Simulation summary

Fe2B2O5(10-2) surface (space group P-1), O-terminated, with O and Fe2B2O beneath by r2SCAN+U → surface formation energy 0.44 J/m2
Ag2Ti2P2S11(101) surface (space group Pnma), terminated by 2 S, with AgS3 beneath by r2SCAN+rVV10 → surface formation energy 0.38 J/m2
LuNbO4(11-1) surface (space group P2/c), O-terminated, with 2 O beneath by r2SCAN → surface formation energy 0.97 J/m2
Ti6NbZn5(010) surface (space group Cmmm), Ti2Zn2-terminated, with Ti2NbZn beneath by r2SCAN → surface formation energy 1.76 J/m2
Hf6NiSb2(10-10) surface (space group P-62m), Hf-terminated, with Sb beneath by r2SCAN → surface formation energy 1.74 J/m2
MgGa5O8 (space group F-43m), (310) surface, ending in half a plane of Ga2O4 over 2 O by r2SCAN → surface formation energy 0.75 J/m2
ScMgCo4(110) surface (space group F-43m), terminated by half a layer of Co, with ScMgCo2 beneath by r2SCAN → surface formation energy 2.07 J/m2
BiScSe3(10-1) surface (space group P2_1/m), Se-terminated, with Se and Sc beneath by r2SCAN+rVV10 → surface formation energy 0.38 J/m2
Sr3MgTa2O9(0001) surface (space group P-3m1), terminated by half a layer of Mg, with SrO3 beneath by r2SCAN → surface formation energy 1.45 J/m2
AlCr4Se8(100) surface (space group F-43m), terminated by 2 Se, with Cr2Se2 beneath by r2SCAN → surface formation energy 0.31 J/m2
Ti5Al2C3 MAX phase(01-12) surface, terminated by half a layer of TiC, with Al beneath by r2SCAN → surface formation energy 2.71 J/m2
BaMg2Sb2(10-10) surface (space group P-3m1), terminated by half a layer of Ba, with MgSb beneath by r2SCAN+rVV10 → surface formation energy 0.76 J/m2
Ba3Ge2N2 (space group P21/m), (20-1) surface, ending in Ba over Ba and BaGeN by r2SCAN+rVV10 → surface formation energy 0.67 J/m2
BaC2O4 (space group P-1), (-112) surface, ending in 2 O (out of BaO2) over Ba (out of BaO2) and O by r2SCAN → surface formation energy 0.45 J/m2
Ti2CoPd(100) surface (space group P4/mmm), terminated by half a layer of CoPd, with 2 Ti beneath by r2SCAN → surface formation energy 2.12 J/m2
La2Al2I(10-10) surface (space group P6_3/mmc), Al2I-terminated, with 4 La beneath by r2SCAN+rVV10 → surface formation energy 1.15 J/m2
UO2(IO3)2(010) surface (space group P2_1/c), O-terminated, with I beneath by r2SCAN → surface formation energy 0.33 J/m2
C5H6O6U (space group P21/c), (011) surface, ending in half a plane of O over H by r2SCAN+rVV10 → surface formation energy 0.53 J/m2
In3Te4(10-14) surface (space group R-3m), terminated by half a layer of In, with Te beneath by r2SCAN+rVV10 → surface formation energy 0.44 J/m2
GdTa3O9(10-1) surface (space group P2_1/m), terminated by 2 O, with Gd and O beneath by r2SCAN → surface formation energy 1.19 J/m2
L-LiTa3O8(001) surface, O-terminated, with O beneath by r2SCAN → surface formation energy 0.95 J/m2
orthorhombic Ca2Si(100) surface, Ca-terminated, with Ca beneath by r2SCAN → surface formation energy 0.88 J/m2
Sr2AgIrO6(100) surface (space group P-1), O-terminated, with O and O beneath by r2SCAN → surface formation energy 0.81 J/m2
Ni2Pt(11-2) surface (space group C2/m), Ni2Pt-terminated, with Ni2Pt beneath by r2SCAN → surface formation energy 1.81 J/m2
Ga2GeO4(100) surface (space group Ama2), terminated by half a layer of GeO, with O beneath by r2SCAN → surface formation energy 0.67 J/m2
ordered Ga0.5Al0.5P(001) surface (space group I-42d), terminated by half a layer of P, with GaAl beneath by r2SCAN → surface formation energy 1.37 J/m2
CeCu2Ge2(001) surface (space group I4/mmm), terminated by half a layer of Ce, with Ge beneath by r2SCAN → surface formation energy 1.48 J/m2
half-Heusler ScAuSn(110) surface, ScAuSn-terminated, with ScAuSn beneath by r2SCAN → surface formation energy 1.44 J/m2
2H-CuInO2 (space group P63/mmc), (10-11) surface, ending in half a plane of In over O by r2SCAN → surface formation energy 1.19 J/m2
TaMoN(001) surface (space group P4/nmm), N-terminated, with Ta beneath by r2SCAN → surface formation energy 1.43 J/m2
CaC2O4 (space group Pmna), (301) surface, ending in CaCO2 over CO2 by r2SCAN → surface formation energy 0.71 J/m2
weberite-type Na2NiCrF7(010) surface, terminated by half a layer of NaNiF, with 2 F beneath by r2SCAN+U → surface formation energy 0.85 J/m2